Calculated properties

We ran DD-RSH-CAM on Zn on In's site in bixbyite In2O3 (space group Ia-3) (on the 24d site with 6 O neighbours at a mean 2.19 Å) and found that its shortest Zn–O bond length, q = +2 is 1.98 Å, its displacement of Zn from the lattice site in charge state +2 is 0.47 Å, its shortest Zn–O bond length, q = +1 is 2.06 Å, its displacement of Zn from the lattice site in charge state +1 is 0.26 Å, its shortest Zn–O bond length, q = -1 is 2.10 Å and its displacement of Zn from the lattice site in charge state -1 is 0.03 Å.
We ran r²SCAN on Zn on La's site in hexagonal La2O3 (space group P-3m1) (remark: this charge state isn't settled) and found that its shortest Zn–O bond length, q = +2 is 1.94 Å and its displacement of Zn from the lattice site in charge state +2 is 0.59 Å.